Computed values

Hg2CdZnS3Se (space group #6) by HSE06 hybrid DFT => energy of mixing ΔE_mix (reference states: Cd2Hg2S3Se and Zn2Hg2S3Se, both in space group Pm) 2.986 meV per atom